Computed values

ordered GeMgSe₀.₅STe₀.₅ (#8) by HSE06 -> mean nearest-neighbour (NN) distance of sulfur for a coordination number of 5 2.652 Å, mean nearest-neighbour (NN) distance of selenium for a coordination number of 5 2.758 Å
Cu₄FeSeS₃ (#8) by r²SCAN -> mean nearest-neighbour (NN) distance of sulfur for a coordination number of 5 2.295 Å, mean nearest-neighbour (NN) distance of selenium for a coordination number of 5 2.421 Å